## marcasite-type FeP2(1 0 1) surface, top layer P, then Fe, from the bulk band edges
HSE06 results
ionization energy: 5.5 eV